NaCl-type neptunium nitride was studied in DFT (r2SCAN), where its mean Bader atomic volume of neptunium equals 18.3 Å3 and its mean Bader atomic volume of nitrogen equals 12.8 Å3. Within DFT (r2SCAN), tetragonal LaCu2PuO2Se2 (P4mm) is found to have a mean Bader atomic volume of lanthanum of 19.1 Å3, a mean Bader atomic volume of copper of 13.5 Å3, a mean Bader atomic volume of plutonium of 19.1 Å3, a mean Bader atomic volume of oxygen of 12.5 Å3 and a mean Bader atomic volume of selenium of 25.5 Å3. Within DFT (r2SCAN), rhombohedral Cu2FeSn3S8 (R-3m) is found to have a mean Bader atomic volume of copper of 14.6 Å3, a mean Bader atomic volume of iron of 10.8 Å3, a mean Bader atomic volume of tin of 14.8 Å3 and a mean Bader atomic volume of sulfur of 24.5 Å3. Within r2SCAN+rVV10, monoclinic TlNpI6 (C2/m) is found to have a mean Bader atomic volume of thallium of 31.6 Å3, a mean Bader atomic volume of neptunium of 20.5 Å3 and a mean Bader atomic volume of iodine of 50.2 Å3. Within DFT (r2SCAN), hexagonal Dy3CoGaSe7 (P6_3) is found to have a mean Bader atomic volume of dysprosium of 16.6 Å3, a mean Bader atomic volume of cobalt of 11.7 Å3, a mean Bader atomic volume of gallium of 13.2 Å3 and a mean Bader atomic volume of selenium of 29.2 Å3. Within DFT (r2SCAN), rhombohedral Na4Ce3PuS8 (R-3m) is found to have a mean Bader atomic volume of sodium of 9.7 Å3, a mean Bader atomic volume of cerium of 20.3 Å3, a mean Bader atomic volume of plutonium of 20.8 Å3 and a mean Bader atomic volume of sulfur of 34.2 Å3. tetragonal Co2NiAl (I-4m2) was studied in DFT (r2SCAN), where its mean Bader atomic volume of cobalt equals 12.8 Å3, its mean Bader atomic volume of nickel equals 14.4 Å3 and its mean Bader atomic volume of aluminum equals 5.6 Å3. Within DFT (r2SCAN), hexagonal LaFe2Al3 (P6/mmm) is found to have a mean Bader atomic volume of lanthanum of 22.2 Å3, a mean Bader atomic volume of iron of 20.2 Å3 and a mean Bader atomic volume of aluminum of 14.9 Å3. monoclinic Ca8IrBi2 (C2/m) was studied in DFT (r2SCAN), where its mean Bader atomic volume of calcium equals 19.8 Å3, its mean Bader atomic volume of iridium equals 71.9 Å3 and its mean Bader atomic volume of bismuth equals 61.6 Å3. tetragonal Ca3La (P4/nmm) was studied in DFT (r2SCAN), where its mean Bader atomic volume of calcium equals 39.2 Å3 and its mean Bader atomic volume of lanthanum equals 50.4 Å3. Within DFT (r2SCAN), monoclinic CsEu2F7 (C2/m) is found to have a mean Bader atomic volume of cesium of 36.1 Å3, a mean Bader atomic volume of europium of 14.8 Å3 and a mean Bader atomic volume of fluorine of 16.7 Å3. Within DFT (r2SCAN), triclinic lithium iridate (Li2IrO3) (P-1) is found to have a mean Bader atomic volume of lithium of 2.8 Å3, a mean Bader atomic volume of iridium of 11.8 Å3 and a mean Bader atomic volume of oxygen of 11.9 Å3. Within DFT (r2SCAN), tetragonal FeCoNi6 (P4/mmm) is found to have a mean Bader atomic volume of iron of 10.1 Å3, a mean Bader atomic volume of cobalt of 10.4 Å3 and a mean Bader atomic volume of nickel of 10.9 Å3. monoclinic Li2CeBiSe4 (P2/m) was studied in DFT (r2SCAN), where its mean Bader atomic volume of lithium equals 4.2 Å3, its mean Bader atomic volume of cerium equals 21.0 Å3, its mean Bader atomic volume of bismuth equals 23.3 Å3 and its mean Bader atomic volume of selenium equals 36.6 Å3. Within DFT (r2SCAN), Na6OsO6(O2) (P-1) is found to have a mean Bader atomic volume of sodium of 8.2 Å3, a mean Bader atomic volume of osmium of 9.0 Å3 and a mean Bader atomic volume of oxygen of 15.8 Å3. monoclinic PbCo(PO4)2 (C2/m) was studied in r2SCAN+U, where its mean Bader atomic volume of lead equals 13.5 Å3, its mean Bader atomic volume of cobalt equals 9.5 Å3, its mean Bader atomic volume of phosphorus equals 2.9 Å3 and its mean Bader atomic volume of oxygen equals 14.3 Å3. Within r2SCAN+rVV10, cubic (NH4)2RuCl6 (Fm-3m) is found to have a mean Bader atomic volume of nitrogen of 14.5 Å3, a mean Bader atomic volume of hydrogen of 2.8 Å3, a mean Bader atomic volume of ruthenium of 12.4 Å3 and a mean Bader atomic volume of chlorine of 27.5 Å3. CsCr4VSe8 (P-1) was studied in DFT (r2SCAN), where its mean Bader atomic volume of cesium equals 34.4 Å3, its mean Bader atomic volume of chromium equals 10.9 Å3, its mean Bader atomic volume of vanadium equals 10.5 Å3 and its mean Bader atomic volume of selenium equals 28.3 Å3. monoclinic Ti2Ni2IrPtGa2 (Pm) was studied in DFT (r2SCAN), where its mean Bader atomic volume of titanium equals 9.2 Å3, its mean Bader atomic volume of nickel equals 12.7 Å3, its mean Bader atomic volume of iridium equals 20.4 Å3, its mean Bader atomic volume of platinum equals 20.3 Å3 and its mean Bader atomic volume of gallium equals 12.4 Å3. tetragonal Rb3Pa2S5Cl2 (I4/mmm) was studied in r2SCAN+rVV10, where its mean Bader atomic volume of rubidium equals 29.1 Å3, its mean Bader atomic volume of protactinium equals 19.2 Å3, its mean Bader atomic volume of sulfur equals 32.8 Å3 and its mean Bader atomic volume of chlorine equals 37.8 Å3. Within r2SCAN+rVV10, monoclinic Na2CeSbTe4 (P2/m) is found to have a mean Bader atomic volume of sodium of 10.3 Å3, a mean Bader atomic volume of cerium of 22.7 Å3, a mean Bader atomic volume of antimony of 25.3 Å3 and a mean Bader atomic volume of tellurium of 47.6 Å3. Within DFT (r2SCAN), monoclinic Nb2Mn3Ru (C2) is found to have a mean Bader atomic volume of niobium of 15.7 Å3, a mean Bader atomic volume of manganese of 12.9 Å3 and a mean Bader atomic volume of ruthenium of 18.9 Å3. Within r2SCAN+rVV10, monoclinic Na2Au2UTe4 (C2/m) is found to have a mean Bader atomic volume of sodium of 10.2 Å3, a mean Bader atomic volume of gold of 24.4 Å3, a mean Bader atomic volume of uranium of 21.9 Å3 and a mean Bader atomic volume of tellurium of 39.8 Å3. Within DFT (r2SCAN), Yb4Rh7Ge6 (Im-3m) is found to have a mean Bader atomic volume of ytterbium of 14.1 Å3, a mean Bader atomic volume of rhodium of 18.4 Å3 and a mean Bader atomic volume of germanium of 17.2 Å3. Within DFT (r2SCAN), CePt2B (P6222) is found to have a mean Bader atomic volume of cerium of 18.6 Å3, a mean Bader atomic volume of platinum of 21.6 Å3 and a mean Bader atomic volume of boron of 7.3 Å3. Within r2SCAN+U, CoF3 (P3121) is found to have a mean Bader atomic volume of cobalt of 7.1 Å3 and a mean Bader atomic volume of fluorine of 14.7 Å3. Within DFT (r2SCAN), La3Sn2 (P4/mbm) is found to have a mean Bader atomic volume of lanthanum of 29.8 Å3 and a mean Bader atomic volume of tin of 39.7 Å3.